When an isolated sheet of Sn₃SeS₅ is calculated with GGA-PBEsol (remark: doubtful), the electron affinity (EA) is 5.1 eV.
We ran rVV10 on the (110) surface of SnTiO4 [I41md] (7.1 Å film) and found that its electron affinity (EA) is 5.7 eV.
When the (11-20) surface of CdZnTe2 [P3m1] (6.6 Å film) is calculated with r2SCAN+D3(BJ), the electron affinity (EA) is 3.4 eV.
We ran r²SCAN on the (010) surface of Cd5SeTe4 [R3m] (9.1 Å film) and found that its electron affinity (EA) is 3.7 eV.